Compound	Symmetry	Case	Functional	Remark	Result
amorphous Al₂O₃ network	-	reaction Al-O + CH3OH → Al-OCH3 + H-O of one molecule with one Al-O bond, for a single typical 1.91 Å bond, target Al 5-fold coordinated by O, leaving O 4-fold by Al at 91°, 92° and 156° to the bond	r²SCAN on r²SCAN+rVV10 geometries	not checked against measurements; a learned potential made the glass; other bonds change too; the search is unsure in glasses with a metal; includes a lasting rearrangement of the glass	relative energy ΔE of the reactant complex (free gas + empty glass = 0) 3.17 eV
adatom of nitrogen on the (110)-oriented tantalum surface	-	lowest-energy site at a coverage of 1.6 N/nm²	rev-vdW-DF2	-	N local vibrational mode (LVM) frequency, lowest of three, host frozen 289 cm⁻¹; intermediate frequency among the three frozen-host vibrational modes of the nitrogen atom 447 cm⁻¹; vibrational wavenumber of N in the frozen host (highest of its three modes) 743 cm⁻¹
wurtzite AlN with In on 16.7% of the cation sites	-	(0001) film at -3% biaxial strain, one quasi-random Al40In8N48 cell	DFT-r2SCAN	the same calculation in r2SCAN+rVV10 missed its lab check	piezoelectric coupling coefficient kt^2 2.1 %
wurtzite Al₀.₆₇Sc₀.₃₃N(0001) capacitor with short-circuited Pt(111) electrodes	-	8 cation planes thick, ordered alloy with zigzag chains of the rarer cation, fcc Pt strained to fit the film, abrupt single-domain model, with 2/3 N added for each outermost cation at its top interface, polarized toward the top interface, at the interface that the polarization points toward	r²SCAN+rVV10	not checked against measurements	out-of-plane separation Δz between the film's outermost cations and the electrode's terminating plane 2.87 angstrom; first-layer buckling of the electrode 0.13 angstrom; total Bader charge in the interface-side half of the electrode slab 2.03 e/nm²; mean Bader charge q_Bader of the film's outermost N -1.74 e; maximum vertical offset Δz of the film's N from its outermost cations (positive toward the electrode) 1.75 angstrom
Si-terminated fluorite CoSi2(100) roughened by a half-monolayer strip of its own atoms between two straight steps	-	step-to-step spacing L ≈ 15.0 Å, 113 Å² periodic surface cell	PBEsol + Boltzmann transport	the same calculation in r2SCAN missed its lab check on pure metals; the bare face reconstructs in this cell	1 − p, with p the Fuchs specularity parameter (0 for specular reflection) 0.471; Δρ·d per surface, thick-film limit, averaged over current directions 7.78 μΩ cm nm; excess resistivity–thickness product per surface in the thick-film limit, with current along the [011] step edges 4.14 μΩ cm nm; excess resistivity–thickness product per surface in the thick-film limit, with current along [011̄] normal to the step edges 11.38 μΩ cm nm
the gas-phase dissociative electron attachment e⁻ + SnMe3(OMe) → SnMe2(OMe)⁻ + CH3	-	-	PBE0-D3(BJ)//ωB97X-D3(BJ)	not checked against measurements	0 K thermochemical threshold energy 0.99 eV
W at the Cu(111)/β-Si₃N₄(0001) coincidence interface	-	Γ = 1/0.50 atoms/nm², 9:1 interface supercell, twisted by 0°, Si₃N₄ lattice strained -0.3% and -0.3%	DFT-r2SCAN	not checked against measurements; an idealized interface, with no sites tried inside the Si3N4; the conductor would break within itself first; the fracture surfaces are metastable; includes a transfer of charge that parted faces wouldn't have	E_seg^FS, solute from a bulk substitutional site in Cu to the Si₃N₄ fracture surface (negative = binding) -0.74 eV
CH₃CH₂C(O)CHCHCHCH/Ru(0001)	-	-	rev-vdW-DF2	this method missed its lab check	ΔE_form with CH₄, H₂O and H₂ gases as the energy reference 4.79 eV
HfSi	No. 62	Hf_Si–V_Si defect complex	DFT-r2SCAN	not checked against measurements; uses lower magnetic states in which it wasn't relaxed	ΔVm (c axis) 12.0 Å^3; Vineyard prefactor of the jump rate, c-axis hop 4.0 THz; absolute value of the imaginary vibrational frequency at the transition state for the jump along the c axis 2.7 THz
RhAl	Pm-3m	Ru on Al's site	RPBE + defect scattering theory	not checked against measurements; it's magnetic in only some functionals	Δρ0/c in the dilute limit 33.9 μΩ cm per at.%
H₂_ad → 2 H_ad on Mo(321) with a preadsorbed O layer of 10.8 atoms nm⁻²	-	simulation cell of 1.11 nm² in the surface plane	harmonic transition-state theory on r²SCAN+rVV10//rev-vdW-DF2	the same calculation in rev-vdW-DF2 missed its lab check on clean surfaces' barriers; may be too fast, as any rise to the separated fragments isn't counted	base-10 logarithm of the per-site reverse rate constant in s⁻¹ at 300 °C and unit coverages 2.3
amorphous In-Ga-Zn oxide (In:Ga:Zn = 1:3:6)	-	O atom (bonded to 2 Ga and 2 Zn; 3.84 Å from the defect) at interstitial H (charge +1; as a hydroxyl; nearest metals Zn at 2.4 Å, Zn at 2.5 Å, Zn at 2.5 Å, Zn at 2.6 Å and Ga at 2.8 Å)	LAK on r²SCAN geometries	such values missed their lab check; a learned potential made the glass	C_Q(¹⁷O) -2.04 MHz
hydroxylated monoclinic HfO₂(1̄11) surface bearing 2.3 terminal OH/nm² and 2.3 bridging OH/nm², after 3.1 OH/nm² were substituted by Br	-	lateral cell area of 1.31 nm²	HSE06//r²SCAN+rVV10	-	highest occupied energy level in the top half of the slab with respect to vacuum -7.42 eV; E_CBM − E_vac for the slab's top half -2.39 eV
5-atom platinum nucleus on clean WC(0001) (W-terminated)	-	lowest-energy flat-lying configuration	r²SCAN+rVV10	-	shortest Pt-Pt distance in the cluster 2.82 angstrom; min. distance to a surface tungsten atom 2.52 angstrom; Bader net charge on the supported cluster (positive = electron-deficient) -3.60 e; Σm_Hirshfeld over the cluster atoms (spin only) 0.0 μ_B; cluster adhesion energy referenced to the unrelaxed gas-phase cluster in its supported shape (positive means bound) 26.37 eV
MgO	-	chromium atom occupying a magnesium lattice site (Cr_Mg), +1 charge state with 3 unpaired e⁻	DFT-HSE06	-	isotropic on-site force constant of Cr 23.4 eV/Å²
non-crystalline Si₃N₄ functionalized with NH₂ at 4.3 groups/nm² and NH at 4.3 groups/nm²	-	C atom (in C9H10O2Ru; bonded to O and Ru) of reacted RuCpEt(CO)2 (inserted into a surface Si-N bond), surface coverage 0.86 nm⁻²	r²SCAN ΔSCF on r²SCAN+rVV10 geometries	its lab check passed, but had no case like this; one small patch, and a learned potential made the glass; the surface is metastable, as it has a lower form; other products may be lower	C 1s BE (vs. E_vac of the adsorbate-free surface, one-point calibration to experiment) 290.05 eV